Calculated properties

With r²SCAN, we obtain for LaYAl2 in Fm-3m (remark: metallic, and in good metals electrons carry most of the heat) a bulk over shear modulus of 1.59, a longitudinal sound speed of 4.80 km/s, a transverse sound speed of 2.81 km/s, a mean sound speed of 3.11 km/s, a Debye temperature of 315 K and a minimum lattice thermal conductivity of 0.67 W/(m K).

With r2SCAN+U, we obtain for MgFeGeO4 in Imma a bulk over shear modulus of 2.12, a longitudinal sound speed of 7.72 km/s, a transverse sound speed of 4.15 km/s, a mean sound speed of 4.64 km/s, a Debye temperature of 633 K and a minimum lattice thermal conductivity of 1.9 W/(m K).

With r²SCAN, we obtain for grossite (CaAl4O7) a bulk over shear modulus of 2.52, a longitudinal sound speed of 8.06 km/s, a transverse sound speed of 4.10 km/s, a mean sound speed of 4.60 km/s, a Debye temperature of 591 K and a minimum lattice thermal conductivity of 1.7 W/(m K).

With r²SCAN, we obtain for Ti4Co3Ir in R-3m (remark: metallic, and in good metals electrons carry most of the heat) a bulk over shear modulus of 2.00, a longitudinal sound speed of 5.98 km/s, a transverse sound speed of 3.28 km/s, a mean sound speed of 3.66 km/s, a Debye temperature of 454 K and a minimum lattice thermal conductivity of 1.2 W/(m K).

With r²SCAN, we obtain for La8CoRuPt2 in P2/m (remark: metallic, and in good metals electrons carry most of the heat) a bulk over shear modulus of 2.87, a longitudinal sound speed of 2.19 km/s, a transverse sound speed of 1.07 km/s, a mean sound speed of 1.20 km/s, a Debye temperature of 112 K and a minimum lattice thermal conductivity of 0.24 W/(m K).

Calculations on Sc3GaS2 in Immm with r²SCAN (remark: metallic, and in good metals electrons carry most of the heat) yield a bulk over shear modulus of 1.53, a longitudinal sound speed of 6.55 km/s, a transverse sound speed of 3.87 km/s, a mean sound speed of 4.29 km/s, a Debye temperature of 480 K and a minimum lattice thermal conductivity of 1.1 W/(m K).

With r2SCAN+rVV10, we obtain for Ca2YSe3 in Immm (remark: metallic, and in good metals electrons carry most of the heat) a bulk over shear modulus of 1.52, a longitudinal sound speed of 5.16 km/s, a transverse sound speed of 3.06 km/s, a mean sound speed of 3.38 km/s, a Debye temperature of 346 K and a minimum lattice thermal conductivity of 0.74 W/(m K).

With r²SCAN, we obtain for KSi in P-43n a bulk over shear modulus of 1.85, a longitudinal sound speed of 4.16 km/s, a transverse sound speed of 2.33 km/s, a mean sound speed of 2.60 km/s, a Debye temperature of 245 K and a minimum lattice thermal conductivity of 0.49 W/(m K).

With r²SCAN, we obtain for CaMg8Ir4 in I4/mmm (remark: metallic, and in good metals electrons carry most of the heat) a bulk over shear modulus of 2.32, a longitudinal sound speed of 4.58 km/s, a transverse sound speed of 2.39 km/s, a mean sound speed of 2.68 km/s, a Debye temperature of 302 K and a minimum lattice thermal conductivity of 0.75 W/(m K).

Calculations on MnGaAl2 in I4/mmm with r²SCAN (remark: metallic, and in good metals electrons carry most of the heat) yield a bulk over shear modulus of 1.59, a longitudinal sound speed of 5.60 km/s, a transverse sound speed of 3.27 km/s, a mean sound speed of 3.63 km/s, a Debye temperature of 442 K and a minimum lattice thermal conductivity of 1.1 W/(m K).

Calculations on AuGaTe2 in Ibam with r2SCAN+rVV10 yield a bulk over shear modulus of 1.53, a longitudinal sound speed of 2.52 km/s, a transverse sound speed of 1.49 km/s, a mean sound speed of 1.65 km/s, a Debye temperature of 161 K and a minimum lattice thermal conductivity of 0.33 W/(m K).

Calculations on AgPdO2 in P2/m with r²SCAN yield a bulk over shear modulus of 3.83, a longitudinal sound speed of 4.84 km/s, a transverse sound speed of 2.13 km/s, a mean sound speed of 2.41 km/s, a Debye temperature of 303 K and a minimum lattice thermal conductivity of 0.91 W/(m K).

Calculations on Co2RhSe4 in P-1 with r²SCAN (remark: metallic, and in good metals electrons carry most of the heat) yield a bulk over shear modulus of 1.77, a longitudinal sound speed of 4.65 km/s, a transverse sound speed of 2.64 km/s, a mean sound speed of 2.93 km/s, a Debye temperature of 336 K and a minimum lattice thermal conductivity of 0.82 W/(m K).

With r²SCAN, we obtain for MgIn2Ga in P4/mmm (remark: metallic, and in good metals electrons carry most of the heat) a bulk over shear modulus of 3.89, a longitudinal sound speed of 3.29 km/s, a transverse sound speed of 1.44 km/s, a mean sound speed of 1.63 km/s, a Debye temperature of 172 K and a minimum lattice thermal conductivity of 0.43 W/(m K).

With r²SCAN, we obtain for Pt2TiGa in Pmmn (remark: metallic, and in good metals electrons carry most of the heat) a bulk over shear modulus of 6.02, a longitudinal sound speed of 4.25 km/s, a transverse sound speed of 1.57 km/s, a mean sound speed of 1.78 km/s, a Debye temperature of 215 K and a minimum lattice thermal conductivity of 0.68 W/(m K).

Calculations on Bi6ZrO8(PO4)2 in C2 with r²SCAN yield a bulk over shear modulus of 2.42, a longitudinal sound speed of 3.53 km/s, a transverse sound speed of 1.82 km/s, a mean sound speed of 2.04 km/s, a Debye temperature of 251 K and a minimum lattice thermal conductivity of 0.68 W/(m K).

With r2SCAN+rVV10, we obtain for C17H12BrNO in P-1 a bulk over shear modulus of 2.02, a longitudinal sound speed of 3.55 km/s, a transverse sound speed of 1.94 km/s, a mean sound speed of 2.16 km/s, a Debye temperature of 299 K and a minimum lattice thermal conductivity of 0.89 W/(m K).

With r²SCAN, we obtain for ZnGaAlSe4 in I-4 a bulk over shear modulus of 1.63, a longitudinal sound speed of 4.16 km/s, a transverse sound speed of 2.42 km/s, a mean sound speed of 2.68 km/s, a Debye temperature of 276 K and a minimum lattice thermal conductivity of 0.60 W/(m K).

With r²SCAN, we obtain for TaNi5Cu2 in I4/mmm (remark: metallic, and in good metals electrons carry most of the heat) a bulk over shear modulus of 2.43, a longitudinal sound speed of 5.50 km/s, a transverse sound speed of 2.84 km/s, a mean sound speed of 3.18 km/s, a Debye temperature of 419 K and a minimum lattice thermal conductivity of 1.2 W/(m K).

With r²SCAN, we obtain for ordered CaPd2Ge1.5Si0.5 in P-4m2 (remark: metallic, and in good metals electrons carry most of the heat) a bulk over shear modulus of 3.60, a longitudinal sound speed of 4.53 km/s, a transverse sound speed of 2.04 km/s, a mean sound speed of 2.30 km/s, a Debye temperature of 259 K and a minimum lattice thermal conductivity of 0.69 W/(m K).

With r²SCAN, we obtain for CaMg2BiN in P4/mmm a bulk over shear modulus of 1.25, a longitudinal sound speed of 5.23 km/s, a transverse sound speed of 3.26 km/s, a mean sound speed of 3.59 km/s, a Debye temperature of 400 K and a minimum lattice thermal conductivity of 0.91 W/(m K).

Calculations on Bi2CuF12 in P-1 with r2SCAN+rVV10 yield a bulk over shear modulus of 1.66, a longitudinal sound speed of 2.97 km/s, a transverse sound speed of 1.72 km/s, a mean sound speed of 1.91 km/s, a Debye temperature of 240 K and a minimum lattice thermal conductivity of 0.64 W/(m K).

With r²SCAN, we obtain for La2MgPd4Si3 in P-4m2 (remark: metallic, and in good metals electrons carry most of the heat) a bulk over shear modulus of 2.94, a longitudinal sound speed of 4.83 km/s, a transverse sound speed of 2.34 km/s, a mean sound speed of 2.63 km/s, a Debye temperature of 294 K and a minimum lattice thermal conductivity of 0.75 W/(m K).

With r2SCAN+rVV10, we obtain for Cs4TlBr5 in I4 a bulk over shear modulus of 2.64, a longitudinal sound speed of 2.24 km/s, a transverse sound speed of 1.13 km/s, a mean sound speed of 1.26 km/s, a Debye temperature of 106 K and a minimum lattice thermal conductivity of 0.20 W/(m K).

With r²SCAN, we obtain for V2MnRh3 in Cmmm (remark: metallic, and in good metals electrons carry most of the heat) a bulk over shear modulus of 2.04, a longitudinal sound speed of 5.96 km/s, a transverse sound speed of 3.24 km/s, a mean sound speed of 3.62 km/s, a Debye temperature of 451 K and a minimum lattice thermal conductivity of 1.2 W/(m K).

Calculations on PdBe12 in I4/mmm with r²SCAN (remark: metallic, and in good metals electrons carry most of the heat) yield a bulk over shear modulus of 1.66, a longitudinal sound speed of 8.49 km/s, a transverse sound speed of 4.91 km/s, a mean sound speed of 5.45 km/s, a Debye temperature of 796 K and a minimum lattice thermal conductivity of 2.5 W/(m K).

Calculations on Sc3TeS in P21/m with r²SCAN (remark: metallic, and in good metals electrons carry most of the heat) yield a bulk over shear modulus of 1.83, a longitudinal sound speed of 5.43 km/s, a transverse sound speed of 3.05 km/s, a mean sound speed of 3.39 km/s, a Debye temperature of 365 K and a minimum lattice thermal conductivity of 0.84 W/(m K).

Calculations on Ba2GaSbO in P21/m with r2SCAN+rVV10 yield a bulk over shear modulus of 1.84, a longitudinal sound speed of 3.50 km/s, a transverse sound speed of 1.97 km/s, a mean sound speed of 2.19 km/s, a Debye temperature of 210 K and a minimum lattice thermal conductivity of 0.43 W/(m K).

With r²SCAN, we obtain for La3BeCrS7 in P63 a bulk over shear modulus of 1.82, a longitudinal sound speed of 4.85 km/s, a transverse sound speed of 2.74 km/s, a mean sound speed of 3.04 km/s, a Debye temperature of 322 K and a minimum lattice thermal conductivity of 0.72 W/(m K).

With r2SCAN+U, we obtain for Mn3O2(BO3) in Pbam a bulk over shear modulus of 3.07, a longitudinal sound speed of 7.14 km/s, a transverse sound speed of 3.40 km/s, a mean sound speed of 3.83 km/s, a Debye temperature of 523 K and a minimum lattice thermal conductivity of 1.6 W/(m K).

Calculations on C3H2N2O3 in P21/c with r2SCAN+rVV10 yield a bulk over shear modulus of 2.24, a longitudinal sound speed of 4.35 km/s, a transverse sound speed of 2.30 km/s, a mean sound speed of 2.57 km/s, a Debye temperature of 350 K and a minimum lattice thermal conductivity of 1.0 W/(m K).

Calculations on ZrCoAl in Pnma with r²SCAN (remark: metallic, and in good metals electrons carry most of the heat) yield a bulk over shear modulus of 3.67, a longitudinal sound speed of 5.67 km/s, a transverse sound speed of 2.54 km/s, a mean sound speed of 2.86 km/s, a Debye temperature of 341 K and a minimum lattice thermal conductivity of 0.96 W/(m K).